Calculations on a film of CuScO$_2$ (11-20) on BaSb$_2$O$_6$ (10-12) with r2SCAN+rVV10 yield an interface separation energy of 1.46 J m⁻², a shortest distance across the interface of 1.94 angstrom and a dipole potential step across the interface of -0.341 eV.
With r2SCAN+rVV10 with HSE06 band edges, we obtain for Cm ScAl3N4(010) [wurtzite (11-20)] on P63/mmc MoS2(0001) a valence band discontinuity ΔE$_v$ (positive if higher in ScAl$_3$N$_4$) of -0.624 eV and a conduction band discontinuity ΔE$_c$ (positive if higher in ScAl$_3$N$_4$) of 2.97 eV.
Calculations on a film of CuInSe$_2$ (101) on AgGaSe$_2$ (101) with r2SCAN+rVV10 yield an interface separation energy of 1.07 J m⁻², a shortest distance across the interface of 2.42 angstrom and a dipole potential step across the interface of -0.0690 eV.
Calculations on monolayer SnS2 on V(110) with r2SCAN+rVV10 with HSE06 band edges (remark: the sheet didn't stay whole; this method failed a lab check: a barrier's change between two contacts, against spectra) yield an n-SBH of 1.16 eV and a p-SBH of 1.30 eV.
With r2SCAN+rVV10 with HSE06 band edges, we obtain for AcH$_2$ (110) deposited on RbTbSe$_2$ (10-14), fit 2 (remark: this method failed a lab check: a barrier's change between two metals on one substrate; 4f levels left out) an n-SBH of 0.176 eV and a p-SBH of 2.36 eV.
Calculations on P63/mmc Zr(10-10) on Pmmn Cu3Al(001) with r2SCAN+rVV10 yield an interface separation energy of 3.28 J m⁻², a shortest distance across the interface of 2.62 angstrom and a junction contact potential of -1.11 eV.
Calculations on a film of Nb$_2$AlC (0001) on NiAl (110), fit 4 with r2SCAN+rVV10 yield an interface separation energy of 4.32 J m⁻², a shortest distance across the interface of 2.55 angstrom and a junction contact potential of -0.114 eV.
With r2SCAN+rVV10, we obtain for a film of Ta (110) on CoGe$_2$ (201) an interface separation energy of 4.14 J m⁻², a shortest distance across the interface of 2.48 angstrom and a junction contact potential of 0.270 eV.
Calculations on In(101) on Ta-ended Ta2N(0001) (ε-Fe2N structure) with r2SCAN+rVV10 yield a work of interfacial separation per unit area of 3.04 J m⁻², a work of adhesion W$_{ad}$ (at most 2γ_metal) of 1.03 J m⁻², an equilibrium contact angle of 0 deg and a film–substrate separation of 2.39 angstrom.
With r2SCAN+rVV10, we obtain for a film of Ag (100) on AgInTe$_2$ (001) a shortest distance across the interface of 2.74 angstrom and a dipole potential step across the interface of -1.21 eV.
Calculations on P4/mmm Sr2Nb5O9(001) on Cmc21 Si2N2O(010) with r2SCAN+rVV10 with HSE06 band edges (remark: this method failed a lab check: a barrier's change between two metals on one substrate) yield an n-SBH of 2.56 eV and a p-SBH of 4.09 eV.
With HSE06 with spin–orbit coupling, we obtain for an Al$_x$Ga$_{1-x}$Sb (x = 0.1875)/In$_x$Al$_{1-x}$Sb (x = 0.4375) heterostructure, pseudomorphic on GaSb(001) a conduction band discontinuity ΔE$_c$ (positive if higher in In$_{0.4375}$Al$_{0.5625}$Sb) of 0.296 eV, a valence band discontinuity ΔE$_v$ (positive if higher in Al$_{0.1875}$Ga$_{0.8125}$Sb) of 0.0420 eV, a calculated band gap E$_g$ of Al$_{0.1875}$Ga$_{0.8125}$Sb of 0.800 eV and a calculated band gap E$_g$ of In$_{0.4375}$Al$_{0.5625}$Sb of 1.14 eV.
Calculations on the Ta$_{0.6}$Al$_{0.4}$O$_{2.1}$/4H-SiC interface with DFT-r2SCAN (remark: a learned potential made the glass) yield a dielectric film density of 5.59 g/cm^3 and a high-frequency dielectric constant of the insulator of 3.30.
With r2SCAN+rVV10, we obtain for a film of SrCaSi (001) on rhombohedral Al$_2$O$_3$ (01-12), fit 3 an interface separation energy of 0.957 J m⁻², a shortest distance across the interface of 2.38 angstrom and a dipole potential step across the interface of -0.676 eV.
Calculations on Bi in Cu at 600 K with DFT-r2SCAN yield a Gibbs energy of GB segregation of -1.04 eV, a strongest segregation energy of -1.52 eV and a solute misfit volume of 16.3 Å³.
Calculations on a film of hexagonal YSi$_2$ (10-10) on PtSi (011), fit 4 with r2SCAN+rVV10 yield an interface separation energy of 1.74 J m⁻², a shortest distance across the interface of 2.31 angstrom and a junction contact potential of -0.362 eV.